{"compound": "reaction Co(CH2CHCH2)(CO)3(g) + 2 SiH3CH3(g) → CoSi2(s) + 3/2 C2H4(g) + C2H2(g) + 3 CO(g) + 9/2 H2(g)", "method": "r²SCAN+rVV10//rev-vdW-DF2", "remark": "this method missed its lab check, putting depositions too far uphill", "ΔE_elec of reaction [eV]": 5.48, "reaction free energy ΔG(T = 200 °C, pi = 1 bar for each gas) [eV]": 0.59, "reaction free energy ΔG(T = 300 °C, pi = 1 bar for each gas) [eV]": -0.28, "reaction free energy ΔG(T = 400 °C, pi = 1 bar for each gas) [eV]": -1.16}